At the PET-OMAD-S (machine-learned potential) level, L21 InPd2Sc shows a shear modulus (Hill average) of 37.77 GPa, a Young's modulus (Hill average) of 103.0 GPa, an elastic constant C11 of 147.7 GPa, an elastic constant C12 of 114.3 GPa, an elastic constant C44 of 64.60 GPa and a Poisson's ratio (Hill average) of 0.363.